Computed values

gaseous Cu(acac)(py)⁻ (doublet, anion of: (acetylacetonato)(pyridine)copper) was studied in ωB97X-D3(BJ), where its Cu partial atomic charge (Hirshfeld) equals 0.32 e, its Hirshfeld charge on the 2,4-pentanedionato ligand equals -0.62 e, its q$_{Hirshfeld}$(C5H5N) equals -0.70 e, its Hirshfeld spin population on the Cu atom equals 0.03, its Hirshfeld spin population on the 2,4-pentanedionato ligand equals 0.00 and its py Hirshfeld spin population equals 0.97.